A gain peak (mostly the N-H stretch of hydrogen-bonded NH2 bonded to Hf and Si) in the infrared difference spectrum (after less before, reacting groups only, field normal to the surface, 20 cm-1 line width) of the step N-HfCl(NH2)2* + NH3 → N-Hf(NH2)3* + HCl (earlier: HfCl4 binds at N-H and loses Cl as HCl, then NH3 replaces the grafted group's Cl with NH2, releasing HCl (twice)) on β-Si3N4(0001) covered with NH2 (6.0 nm⁻²) and NH (6.0 nm⁻²) (1.5 nm² cell) was studied in r2SCAN+rVV10 (remark: not checked against measurements; the product may have lower forms), where its infrared intensity per cell of a single line as high as the gain peak equals 10 km/mol.
Within r2SCAN+rVV10, a gain peak (mostly the N-C stretch of CH3 bonded to N; the higher in wavenumber of 2 such) in the infrared difference spectrum (after less before, reacting groups only, field normal to the surface, 20 cm-1 line width) of the step O-H* + Hf(NEtMe)4 → O-Hf(NEtMe)3* + HNEtMe on amorphous SiO2 surface model (OH coverage = 4.1 nm⁻²) (1.5 nm² cell) (remark: not checked against measurements; one small patch, and a learned potential made the glass; the product may have lower forms) is found to have an infrared intensity per cell of a single line as high as the gain peak of 26 km/mol.
Within r2SCAN+rVV10, a gain peak (mostly the umbrella of CH3 bonded to Si) in the infrared difference spectrum (after less before, reacting groups only, field normal to the surface, 20 cm-1 line width) of the step SiMe3(NMe2) → SiMe3* + NMe2* on bare (0001) surface of hexagonal La2O3 (1.2 nm² cell) (remark: not checked against measurements; the product may have lower forms) is found to have an infrared intensity per cell of a single line as high as the gain peak of 12 km/mol.
A gain peak (mostly the antisymmetric deformation of CH3 bonded to C) in the infrared difference spectrum (after less before, reacting groups only, field normal to the surface, 20 cm-1 line width) of the step Ru(dmbd)(CO)3 → Ru(dmbd)(CO)2* + CO (dmbd = 2,3-dimethylbutadiene) on surface-hydroxylated α-Al2O3(0001) with bridge-bonded OH at an areal density of 15.3 nm⁻² (1.4 nm² cell) was studied in r2SCAN+rVV10 (remark: not checked against measurements; the product may have lower forms), where its infrared intensity per cell of a single line as high as the gain peak equals 12 km/mol.
Within r2SCAN+rVV10, a gain peak (mostly the antisymmetric deformation of CH3 bonded to Ir) in the infrared difference spectrum (after less before, reacting groups only, field normal to the surface, 20 cm-1 line width) of the step Pt(MeCp)Me3 → Pt(MeCp)Me2* + Me* on Ir(111) with no preadsorbed species (1.0 nm² cell) (remark: not checked against measurements; other bonds also changed, which the equation doesn't show; the product may have lower forms) is found to have an infrared intensity per cell of a single line as high as the gain peak of 1.1 km/mol.
Within r2SCAN+rVV10, a gain peak (mostly the antisymmetric stretch of H bonded to Hf and Si; the lower in wavenumber of 2 such) in the infrared difference spectrum (after less before, reacting groups only, field normal to the surface, 20 cm-1 line width) of the step O-H* + SiH3(NSi2H6) → O-SiH3* + disilazane on hydroxylated (-111) surface of monoclinic HfO2 with 2.3 terminal OH/nm² and 2.3 bridging OH/nm² (1.3 nm² cell) (remark: not checked against measurements; the product may have lower forms) is found to have an infrared intensity per cell of a single line as high as the gain peak of 88 km/mol.
A gain peak (mostly the scissor of CH2 bonded to C and two Mo) in the infrared difference spectrum (after less before, reacting groups only, field normal to the surface, 20 cm-1 line width) of the step Et* → CH2=CH2* + H* (earlier: Et is adsorbed alone) on bare Mo(110) (1.1 nm² cell) was studied in r2SCAN+rVV10 (remark: not checked against measurements; the product may have lower forms), where its infrared intensity per cell of a single line as high as the gain peak equals 2.0 km/mol.
A gain peak (mostly the rock of CH3 bonded to C) in the infrared difference spectrum (after less before, reacting groups only, field normal to the surface, 20 cm-1 line width) of the step ZnEt2 → ZnEt* + Et* on Rh(111) with no preadsorbed species (1.0 nm² cell) was studied in r2SCAN+rVV10 (remark: not checked against measurements; the product may have lower forms), where its infrared intensity per cell of a single line as high as the gain peak equals 50 km/mol.
A gain peak (mostly the antisymmetric deformation of CH3 bonded to N) in the infrared difference spectrum (after less before, reacting groups only, field normal to the surface, 20 cm-1 line width) of the step Hf(NEtMe)4 → Hf(NEtMe)3* + NEtMe* on p(2×2) buckled-dimer reconstruction of clean Ge(100) (1.3 nm² cell) was studied in r2SCAN+rVV10 (remark: not checked against measurements; the product may have lower forms), where its infrared intensity per cell of a single line as high as the gain peak equals 12 km/mol.
A gain peak (mostly the umbrella of CH3 bonded to three Ru) in the infrared difference spectrum (after less before, reacting groups only, field normal to the surface, 20 cm-1 line width) of the step NMe2* → NMe* + CH3* (earlier: NMe2 is adsorbed alone) on Ru(0001) with no preadsorbed species (1.0 nm² cell) was studied in r2SCAN+rVV10 (remark: not checked against measurements; the product may have lower forms), where its infrared intensity per cell of a single line as high as the gain peak equals 15 km/mol.
Within r2SCAN+rVV10, a gain peak (mostly the symmetric Si-H stretch of SiH2 bonded to two Si) in the infrared difference spectrum (after less before, reacting groups only, field normal to the surface, 20 cm-1 line width) of the step Si2H6(g) → Si2H5* + H* (at an adatom and the nearest rest atom (bare Si and bare Si)) on clean Si(111)(2×2) with adatoms (1.5 nm² cell) (remark: not checked against measurements; the product may have lower forms) is found to have an infrared intensity per cell of a single line as high as the gain peak of 3.1 km/mol.
Within r2SCAN+rVV10, a gain peak (mostly the Si-H stretch of SiH2 bonded to two O; the higher in wavenumber of 2 such) in the infrared difference spectrum (after less before, reacting groups only, field normal to the surface, 20 cm-1 line width) of the step O-H* + O-SiH3* → (O)2SiH2* + H2 (earlier: SiH3(NiPr2) binds at O-H and loses NiPr2 as HNiPr2) on amorphous InGaZnO4 surface model (OH coverage = 6.9 nm⁻²) (1.2 nm² cell) (remark: not checked against measurements; one small patch, and a learned potential made the glass; the product may have lower forms) is found to have an infrared intensity per cell of a single line as high as the gain peak of 100 km/mol.
Within r2SCAN+rVV10, a gain peak (mostly the O-H stretch of weakly hydrogen-bonded OH bonded to Si) in the infrared difference spectrum (after less before, reacting groups only, field normal to the surface, 20 cm-1 line width) of the step O-H* + HfCl4 → O-HfCl3* + HCl on Si0.5Ge0.5(100), with OH on each dimer's Si and H on its Ge, on alternate sides of the row (1.2 nm² cell) (remark: not checked against measurements; one random arrangement of the alloy; the product may have lower forms) is found to have an infrared intensity per cell of a single line as high as the gain peak of 67 km/mol.
Within r2SCAN+rVV10, a gain peak (mostly the Si-H stretch of SiH bonded to Ge and two Si) in the infrared difference spectrum (after less before, reacting groups only, field normal to the surface, 20 cm-1 line width) of the step Si2H6(g) → Si2H5* + H* (at the two atoms of one dimer (bare Si and bare Si)) on clean Si0.75Ge0.25(001)-2×1 (2.4 nm² cell) (remark: not checked against measurements; the product may have lower forms) is found to have an infrared intensity per cell of a single line as high as the gain peak of 10 km/mol.